Simulation summary

Within DFT (PBEsol), MgSnO3 [Cmcm] is found to have a lowest zone-center optical phonon frequency (negative if imaginary) of -65.93 cm-1.
Within DFT-LDA, BeZn2HgTe4 [P-42m] is found to have a cell volume per atom of 27.1 Å3/atom.
TaSn3S5TeSe2 [Pm] was studied in rVV10, where its formation energy from the elements equals -0.51 eV/atom.
InAlO3 [R3c] was studied in DFT (PBEsol), where its Debye temperature (elastic) equals 619.8 K.